Computed values

aqueous-phase Si-C bond scission by acidic hydrolysis (H3O⁺) in the Si(OH)3-C(SiH3)3 cluster model of SiC or SiCO (associative attack at 1 molar etchant, with 3 more water molecules included explicitly) was studied in r²SCAN-D4/SMD//B3LYP-D4 (remark: this method missed its lab check; probably too high, as the hydronium must stay beside the bond), where its G_rel of the reactant complex (RC) at 25 °C, with the infinitely separated reactants set to zero equals 24.4 kJ/mol, its ΔG of TS1 for Si-O bond formation at 25 °C with respect to the separate reactants equals 95.3 kJ/mol, its Gibbs energy at 25 °C of the second activated complex (Si–C bond scission and 3 hydrogen transfers) taking the separated reactants as zero equals 161.5 kJ/mol and its Gibbs free energy of the product complex relative to the separated reactants at 25 °C equals -38.0 kJ/mol.
Within rev-vdW-DF2, one Mo atom replacing one Si atom 2.7 Å under the Si-terminated (011) face of IrSi (indexed with b < a < c) (remark: this method missed its lab check on pure metals; a whole plane shifted sideways, so it may depend on the slab's size; reference state: a whole plane shifted sideways, so it may depend on the slab's size) is found to have a segregation energy ΔE_seg referenced to a like site 4.5 Å beneath the surface (negative values favour this site) of -0.12 eV.
The initial uptake of Mo(C6H6)2 after the inhibitor bis(dimethylamino)dimethylsilane (100 Pa; a layer with a one-molecule gap in each cell wherever it stays) on bare Mo(110) versus amorphous Si3N4 with 4.3 NH2 and 4.3 NH per nm² (precursor at 10 Pa) was studied in transition-state theory on r²SCAN+rVV10 (no better than guessing on published processes) (remark: this method missed its lab check on sticking probabilities; first steps on ideal surfaces, not a film's selectivity; one patch of a glass that a learned potential made; the limits are for a further step that takes 1 s or no time; the slab has a lower form; this approach missed its lab check on selectivity; uptake on Mo(110) may be too high; uptake on Si3N4 may be too low), where its lower bound on the uptake rate on Mo(110) relative to that on Si3N4 at 150 °C, as log10 equals 16.8, its lower bound on the uptake rate on Mo(110) relative to that on Si3N4 at 250 °C, as log10 equals 14.5, its lower bound on the uptake rate on Mo(110) relative to that on Si3N4 at 350 °C, as log10 equals 13.0, its upper bound on log10 of the uptake-rate ratio, Mo(110) to Si3N4, at 150 °C equals 20.4, its upper bound on log10 of the uptake-rate ratio, Mo(110) to Si3N4, at 250 °C equals 17.4 and its upper bound on log10 of the uptake-rate ratio, Mo(110) to Si3N4, at 350 °C equals 15.2.
Within r²SCAN+rVV10, MoCl5 adsorbed on a full inhibitor layer of bis(dimethylamino)dimethylsilane (bound by SiMe2(NMe2)2 + 2 H* → SiC4H13N* + C2H7N; 2.0 per nm²), less one molecule per cell, on native oxide of tungsten, modeled as amorphous WO3 with 4.1 OH per nm² (1.46 nm² of surface per supercell) (remark: one patch of a glass that a learned potential made) is found to have a nearest-neighbour distance from the molecule's Cl to inhibitor H of 2.57 Å, a d_min(Cl_molecule–W_surface) of 2.87 Å, a d_min(Mo_molecule–O_surface) of 1.83 Å, a precursor Mo height relative to the top of the undisturbed layer (highest heavy atom) of -0.8 Å and a total Bader charge of the adsorbed molecule of -0.44 e.
gaseous Cu(NH2) (name: amidocopper) was studied in binary-encounter-Bethe (BEB) theory on Hartree-Fock orbitals with an ωB97M-V threshold (remark: not checked against measurements; Hartree-Fock's electronic state may differ from DFT's), where its total ionisation cross section σ_ion for 70 eV electrons equals 5.94 Å², its total ionisation cross section σ_ion for 100 eV electrons equals 6.11 Å², its total ionisation cross section σ_ion for 200 eV electrons equals 5.52 Å², its total ionisation cross section σ_ion for 500 eV electrons equals 3.76 Å² and its total ionisation cross section σ_ion for 1000 eV electrons equals 2.46 Å².
Within ωB97M-V//ωB97X-D3(BJ), the gas-phase silylation PtCl2(CO)2 + SiH4 → Pt(SiH3)Cl(CO)2 + HCl (remark: not checked against measurements) is found to have an enthalpy of the singlet transition state for step 2 of 2 relative to the separated reactants at 298 K of 89.2 kJ/mol.
Within r²SCAN+rVV10, a free-standing rock-salt (Fm-3m) MgO(210) slab with 16 cation layers ((2×1) surface cell of 39 Å², 2 H2O adsorbed per side) (remark: not checked against measurements; sensitive to the arrangement of H; the k-mesh can miss a band edge) is found to have an E_vac − E_VBM averaged over both surfaces of 5.11 eV, an E_vac − E_CBM averaged over both faces of 1.02 eV and a calculated electronic band gap (counting any surface states) of 4.09 eV.
Within transition-state theory on r²SCAN+rVV10, the reaction O-H* + SiH3(NiPr2) → O-SiH3* + HNiPr2 (SiH3(NiPr2) = (diisopropylamino)silane) on methylated amorphous SiO2 as a model for SiOCH, with 2.8 Si–CH3 nm⁻² and 1.4 OH nm⁻² (lateral cell area 1.45 nm², under 10 Pa of gas) (remark: this method missed its lab check on sticking probabilities; one patch of a glass that a learned potential made; the slab may have a lower form) is found to have a log10 of the net turnover frequency in s⁻¹ at 150 °C, neglecting competing reactions of 0.9, a log10 of the net turnover frequency in s⁻¹ at 250 °C, neglecting competing reactions of 0.2, a log10 of the net turnover frequency in s⁻¹ at 350 °C, neglecting competing reactions of -0.3 and a log10 of the net turnover frequency in s⁻¹ at 450 °C, neglecting competing reactions of -0.6.
Within r²SCAN with spin–orbit coupling + a Boltzmann size-effect model, Al5Mo [R-3c, No. 167] (orientation-averaged, single crystal, diffuse surface scattering (p = 0)) (remark: not checked against measurements; its bulk resistivity comes from a calculation that missed its lab check) is found to have a 295 K resistivity of a 5 nm-thick film of 41.1 μΩ-cm, a 295 K resistivity of a 10 nm-thick film of 30.9 μΩ-cm, a 295 K resistivity of a 20 nm-thick film of 25.4 μΩ-cm and a 295 K resistivity of a 50 nm-thick film of 22.1 μΩ-cm.
Within PBEsol (partly with r²SCAN force constants) + T-matrix and Boltzmann transport, the point defect Na(Al) in wurtzite aluminium nitride [P63mc, No. 186] (defect charge -2, conc. 1E20 cm-3, w/o free-carrier scattering, directional avg.) (remark: the same calculation in r2SCAN missed its lab check on dopants that give free carriers) is found to have a LTC at 300 K with the defect modelled solely by its mass difference ΔM of 308 W/(m·K).
Within r2SCAN, interstitial C in beta-Ga2O3 [C2/m] (net spin 1 μB at charge +1 and 0 μB at charge 0, in a metastable form at charge +1) (remark: one charge is never the lowest (negative U); the host also self-traps holes; such barriers missed their lab check, and real ones can be far lower) is found to have a hole capture barrier from Marcus theory (initial charge state 0) of 0.19 eV.
The reaction AsH3(g) + Cl* → AsH2* + HCl(g) (exchange with a surface group; the two bonds swap partners) at a surface Ge atom next to Ge on Cl-covered Si(001)-2×1 (2.36 nm² cell) was studied in r²SCAN+rVV10 (remark: not checked against measurements; includes a rearrangement after desorption), where its E_des (product) equals -0.17 eV.
Within transition-state theory on optB88-vdW//r²SCAN+rVV10, the reaction Hf(NMe2)4 → C8H23HfN4* + H* (by C-H scission; Hf(NMe2)4 = tetrakis(dimethylamido)hafnium) at a full inhibitor layer of 1,2,4-triazole (bound by triazole → C2H2N3* + ½ H2; 5.4 per nm²) on pristine Cu(111) (lateral cell area 1.48 nm², under 10 Pa of gas) (remark: not checked against measurements; assumes that the H is carried off; the inhibitors move aside, over an unknown barrier; with estimated vibrations) is found to have a log10 of the net turnover frequency in s⁻¹ at 150 °C, neglecting competing reactions of -3.4, a log10 of the net turnover frequency in s⁻¹ at 250 °C, neglecting competing reactions of -0.3 and a log10 of the net turnover frequency in s⁻¹ at 350 °C, neglecting competing reactions of 0.5.
Within r²SCAN+rVV10, Se-site W in free-standing 2H-WSe2 single layer (remark: such values missed their lab check) is found to have a charge-state transition level (0/1−) referenced to the VBM of 1.27 eV, a charge-state transition level (0/1−) under the CBM of 0.43 eV and a position of the 0/-1 defect transition level relative to E_vac of -4.07 eV.
Within PBE0-D3(BJ) on r²SCAN+rVV10 geometries, one H2O molecule in Al2O3 with an amorphous structure (min.-energy site, 1 cell, d(center–nearest atom) = 1.59 Å in pristine glass, min. contact d(H···O) = 1.64 Å) (remark: not checked against measurements; a learned potential made the glass; bonds of the glass change; for the intact gas, which may also react with the glass) is found to have an E(host + dissolved gas) − E(host) − E(free gas) of -1.18 eV.
Within B2GP-PLYP-D3(BJ)//ωB97X-D3(BJ), gaseous ZrCpMe2 (name: (cyclopentadienyl)dimethylzirconium) (remark: not checked against measurements) is found to have a vertical ionisation energy (VIE) of 6.15 eV, an adiabatic ionisation potential (AIP) of 5.88 eV and an E(neutral) − E(anion) with both at the neutral equilibrium geometry of 0.30 eV.
the second transition state in the aqueous cleavage of the Si-O bond of Si(OH)F2-OSiH3 (a cluster model of SiO2) by acid hydrolysis with H3O⁺ (3 further explicit waters, etchant at 1 mol/L, associative path; at this point: H transfer) was studied in ωB97M-V/SMD//B3LYP-D4, where its Wiberg bond index (WBI) for the Si-O bond to the departing group equals 0.48, its IAO partial charge of the central Si equals 2.00 e and its leaving O atom charge (IAO) equals -0.91 e.
the Li adatom on the Al/Li-terminated L1_2-Al3Li(111) surface (top atoms rearranged into the most stable geometry found in the bulk-terminated surface cell) was studied in r2SCAN (remark: not checked against measurements; this form of the face wouldn't be stable in equilibrium), where its Vineyard pre-exponential factor of the jump rate along [10-1] equals 9.9 THz and its ν_imag at the saddle point (magnitude), along [10-1] equals 2.2 THz.
a free pair of neutral lithium and iodine atoms (lowest-energy electronic solution found, head-on encounter, energy as E_CM) was studied in scalar-relativistic LDA (remark: not checked against measurements), where its distance of closest approach at 1 eV equals 1.595 Å, its distance of closest approach at 3 eV equals 1.512 Å, its distance of closest approach at 10 eV equals 1.324 Å, its distance of closest approach at 30 eV equals 1.058 Å, its distance of closest approach at 100 eV equals 0.768 Å and its distance of closest approach at 300 eV equals 0.545 Å.
Within r²SCAN on r²SCAN+rVV10 geometries, a C atom (in C9H24HfN3; bonded to 2 H, N and C; one of 3 alike) of the adsorbed product of the step Hf(NEtMe)4 → Hf(NEtMe)3* + NEtMe* on clean (100) surface of silicon with p(2×2) ordering of buckled dimers (areal coverage of 0.85 per square nanometer) (remark: the product may have lower forms) is found to have a Bader charge on C in the ground state of 0.25 e, a Bader charge of C with the core hole (hole charge included) of -0.78 e, a number of electrons gained by the adsorbate on core-hole formation from Bader analysis, which overestimates the charge transfer of 0.25 and a spread of initial-state C 1s binding-energy shifts over like sites (maximum minus minimum) of 0.08 eV.
The band of the scissor of SiH2 bonded to Ge and Si (mixed with the antisymmetric deformation of SiH3 bonded to Si; one mode per cell) at the reacting site after the step Si2H6(g) → Si2H5* + H* (at neighbouring atoms of two dimers in one row (bare Ge and bare Ge)) on clean Ge(001)-2×1 (2.6 nm² cell) was studied in PBEsol (remark: not checked against measurements; the product may have lower forms; rough, from few k-points), where its infrared band strength per cell, summed over the two in-plane axes equals 5.6 km/mol.
the gas-phase reaction Zr(OH)4 → Zr(OH)3 + OH was studied in CCSD(T)//PBE0-D3(BJ) (remark: not checked against measurements), where its bond strength as the dissociation enthalpy at T = 298 K equals 517.1 kJ/mol.
bulk SiGe (F-43m) in which 3.12% of the germanium sites are occupied by indium (impurity density 7.3×10²⁰ cm⁻³) (non-SOC calculation, ordered alloy host at its undoped r2SCAN lattice constants, periodic neutral impurity array) was studied in TASK on r²SCAN geometries (remark: not checked against measurements), where its VBM position above E_F in the charged, jellium-compensated undoped cell with the same hole count equals 0.329 eV.
Ge–H cleavage of GeH3-H by F⁻ (in water) (3 more waters included explicitly, 1 mol dm⁻³ etchant, proceeds directly with no adduct) was studied in ωB97M-V/SMD//B3LYP-D4 (remark: this method missed its lab check), where its ΔE_el(separated reactants → reactant complex) equals -15.9 kJ/mol, its electronic energy of the transition state relative to the separated reactants (Ge-F forms, Ge-H breaks and H transfer) equals 128.9 kJ/mol and its relative electronic energy of the product complex (separated reactants set to zero) equals 13.9 kJ/mol.
Within scalar-relativistic r²SCAN, a free pair of neutral manganese and arsenic atoms (lowest electronic state found, unrestricted calculation) is found to have a number of spin-up minus spin-down electrons with the atoms 1.3 Å apart of 2, a number of spin-up minus spin-down electrons with the atoms 1.4 Å apart of 4, a number of spin-up minus spin-down electrons with the atoms 1.5 Å apart of 4 and a number of spin-up minus spin-down electrons with the atoms 1.6 Å apart of 4.
Within r²SCAN ΔSCF, Cu on Zn's site next to a vacancy of O in wurtzite ZnO [P63mc] (charge -1, atom: Zn with 3 O at 2.01 to 2.02 Å and 1 Cu at 2.52 Å, 1.7 Å from the defect) (remark: such values missed their lab check, which had only other elements) is found to have a Zn 2p BE shift vs. pristine crystal of -0.17 eV, an initial-state term of ΔE_B(Zn 2p) (defective minus perfect crystal) of 0.46 eV and a screening contribution to the Zn 2p binding-energy shift with respect to the pristine crystal of -0.63 eV.
The point defect Rh(Ga) in hexagonal gallium mononitride (net magnetization 0 μB (q = +2), 1 μB (q = +1)) was studied in r²SCAN + one-dimensional multiphonon theory with HSE06 coupling (remark: such values missed their lab check badly, and real capture can be far faster), where its direct non-radiative multiphonon capture cross-section for holes at 300 K, defect initially in charge state +1 equals 6.3e-17 cm².
a free-standing (101) film of 12 cation layers cut from polar orthorhombic (Pca21) HfO2 (polar axis c, with 1 × (OH⁻ added on the positive face and H⁺ added on the negative face) per 36 Å² cell) was studied in r²SCAN+rVV10 (remark: not checked against measurements), where its bond length averaged over cation layer 1 counting inward from the face toward which the polarization points equals 2.071 Å, its bond length averaged over cation layer 2 counting inward from the face toward which the polarization points equals 2.159 Å, its bond length averaged over cation layer 3 counting inward from the face toward which the polarization points equals 2.141 Å, its bond length averaged over cation layer 4 counting inward from the face toward which the polarization points equals 2.133 Å, its bond length averaged over cation layer 5 counting inward from the face toward which the polarization points equals 2.132 Å and its bond length averaged over cation layer 6 counting inward from the face toward which the polarization points equals 2.131 Å.
The point defect Ag(Al) in RuAl (ruthenium monoaluminide) [Pm-3m, No. 221] was studied in r2SCAN (remark: not checked against measurements), where its ΔE_f relative to the most stable Ag site (Ru-rich limit set by E_f = 0 for a native defect) equals 1.08 eV, its ΔE_f relative to the most stable Ag site (Al-rich limit set by E_f = 0 for a native defect) equals 2.98 eV and its E_f − E_f,min for Ag sites at mid-range chemical potentials equals 2.03 eV.
Within ωB97M-V//ωB97X-D3(BJ), the gas-phase dissociation MgH(OEt) → MgH + OEt (remark: not checked against measurements; a structure keeps a stray imaginary mode) is found to have a bond dissociation energy at 0 K of 4.14 eV.
The point defect P(Te) in trigonal tellurium was studied in HSE06 (remark: this method missed its lab check), where its max. stable charge state q equals 0.00 e and its q_min (lowest stable charge state) equals -1 e.
Within CCSD(T)//ωB97X-D3(BJ), the vapor-phase elimination of atomic O from TaOF to give TaF (remark: not checked against measurements; spin-contaminated) is found to have a bond dissociation energy at 0 K of 7.83 eV.